Mo(111) with adsorbed CH2CO
functional: rev-vdW-DF2
remark: this method missed its lab check
adsorption energy ΔE_ads (exothermic negative): -2.68 eV
E_f [CH4(g)/H2O(g)/H2(g) reference]: 1.19 eV